DFT results

Compound & Symmetry & Theory & Relative change in magnetic moment per unit volumetric strain, (dM/M)/(dV/V) & K [GPa] \\
\hline
Cr2TiSe4 & C2/m & r2SCAN meta-GGA & 0.34 & 72.4 \\
Co3NiAs12 & R-3 & r2SCAN meta-GGA & 9.01 & 117 \\
Y5RhIr4 & P4/mmm & r2SCAN meta-GGA & 3.70 & 133 \\
ZnMnSnSe4 & Imma & r2SCAN meta-GGA & 0.17 & 62.3 \\
Ti3AgN & Pm-3m & r2SCAN meta-GGA & 3.89 & 173 \\
HfTi3Mn8 & P3m1 & r2SCAN meta-GGA & 1.71 & 88.1 \\
BaYNiS3 & Cmcm & r2SCAN meta-GGA & 0.20 & 57.4 \\
CaCrMnP2 & I-4m2 & r2SCAN meta-GGA & 0.53 & 53.4 \\
Mn2Pd3Pt4 & C2/m & r2SCAN meta-GGA & 0.39 & 196 \\
Ni3Cr2Sb(PO4)6 & R3 & r2SCAN+U & 0.57 & 142 \\
Cu4NiGe2S7 & C2 & r2SCAN meta-GGA & 0.37 & 82.0 \\
Ag3CrF6 & R-3c & r2SCAN+U & 0.01 & 32.4 \\